Calculated properties

PBE0-D3(BJ) predicts that the gas-phase reaction V(NtBu)(OH)3 → V(NtBu)(OH)2 + OH has a V-O distance to the leaving ligand in the reactant of 1.779 Å, a total Wiberg-Mayer bond order to the leaving ligand of 0.92, a relaxed force constant of the bond that breaks of 377 N/m, a Bader charge on the leaving ligand in the reactant of -0.54 e and an electronic dissociation energy to unrelaxed fragments of 429 kJ/mol.
HSE06 on r2SCAN+rVV10 geometries predicts that an anatase-based superlattice with TiO2 and GeO2 layers parallel to the (001) plane (alternating 2 and 2 cation planes, zero stress) (remark: not checked against measurements) has an energy relative to 0.5 anatase TiO2 + 0.5 rutile GeO2 of 137.5 meV per formula unit.